We ran DFT (r2SCAN) on Ta₂MnCoRu₄ in #123 and found that its ρ_calc is 12.63 g/cm³, its energy above the convex hull of competing phases is 67 meV atom⁻¹, its cohesive energy per atom is 6.40 eV per atom and its electronic DOS g(EF) is 0.88 per eV per atom.
When W₂MnB₄ in #71 is calculated with DFT (r2SCAN), the average volume per atom is 9 Å³ per atom.